the reaction Ir(cyclo[C(CH2)CHCHCHCH])(cod)* → Ir(cod)* + cyclo[C(CH2)CHCHCHCH]* on Ir(211), cod: 1,5-cyclooctadiene | rev-vdW-DF2 | TS Ir···C distance (bond cleavage): 2.67 angstrom | ν_imag of the transition state (magnitude, slab frozen): 331 cm^-1 | Q_ads^TS (Bader, net): -0.13 e | ZPE correction to the forward barrier: -0.06 eV
MoSi2 (molybdenum disilicide) in I4/mmm, No. 139, free-standing 0.68 nm thick (110) film, slab of 3 atomic layers, ordered H adlayer (5.6 atoms/nm²) on the top surface | RPBE on rescaled r2SCAN geometries (remark: this method missed its lab check on elements' work functions) | average work function of the top and bottom surfaces: 4.62 eV
amorphous Si3N4 with 4.3 NH2 and 4.3 NH per nm², reaction Mo(PhEt)2 → Mo(PhEt)* + PhEt (Mo(PhEt)2 = bis(ethylbenzene)molybdenum) at a full inhibitor layer of acetylacetone (enol) (bound by Hacac + NH2* → C5H7O2* + NH3; 3.4 per nm²), less one molecule per cell,, 1.16 nm² cell | optB88-vdW//r2SCAN+rVV10 (remark: not checked against measurements; crowded by its periodic images; from a constrained structure, not a true saddle; its edge-sharing tetrahedra may be unusually reactive; one patch of a glass that a learned potential made; the slab has a lower form; the true top may be higher) | energy barrier with respect to the adsorbed state: 3.36 eV
gaseous TiF(OH)3⁺, doublet, cation of: fluorotrihydroxotitanium | ωB97X-D3(BJ) | R_Ti–F: 1.730 angstrom | shortest centre–ligand Ti–O bond distance: 1.725 angstrom | longest Ti–O distance from the central atom to a ligand: 2.108 angstrom | narrowest F–Ti–O angle: 104 ° | θ_max(F–Ti–O): 114 ° | minimum O-Ti-O angle: 101 °